Simulation summary

[MS-PBEl] Sr6Pt2Au in P-31m, trigonal, (0001)-plane biaxial strain: +2.4%, cell clamped out of plane: strain energy per atom = 7.501 meV atom⁻¹, avg. in-plane stress (+ = tension) = 1.270 GPa
[GGA-PBEsol] CaAg2Se4 in I41/a, tetragonal, at p = 3 GPa: density of states within about 0.4 eV of the Fermi energy = 0.332 states/eV per atom
[HSE06@PBE] chalcopyrite MgSiN2, +1.2% (001) biaxial strain: computed bandgap energy = 4.85 eV [experiment: unstrained MgSiN2 (Pna21): band gap 5.6 eV (X-ray emission and absorption)]
[vdW-DF3-opt2] Ti2TaAl3 in Cmmm, orthorhombic: density of states within about 0.2 eV of the Fermi energy = 0.667 states/eV per atom
[SCAN] Tl5AuO2Se in P4/mmm, tetragonal: density of states within about 0.2 eV of the Fermi energy = 0.171 states/eV per atom
[PET-OMat-S (machine-learned potential)] Pd7Sn3 in C2/m, monoclinic: volume per atom = 17.0 Å3/atom
[rev-vdW-DF2] SrAt2 in P-3m1, on the lattice of CaAt2: K_0 = 21 GPa
[r2SCAN meta-GGA] KIn2TiCl6 in R3, -1% uniaxial strain along [1-100]: computed bandgap energy = 0.00 eV
[r2SCAN meta-GGA] KAlO2 in Pbca, +0.8% biaxial strain in the (001) plane: strain energy per atom = 0.591 meV atom⁻¹, avg. in-plane stress (+ = tension) = 0.824 GPa
[GGA-PBEsol] Sc4TiSe3 in Cmmm, orthorhombic (remark: not the ground state): formation energy = -0.94 eV per atom
[GFN1-xTB (tight binding)] TaW3Se8 in Imm2, orthorhombic, [100] axis strained uniaxially by +1.5%: volume per atom = 18.7 Å3/atom
[GGA-PBEsol] LiTbNiSn in F-43m, cubic: largest single-site spin moment (m_max) = 5.809 Bohr magnetons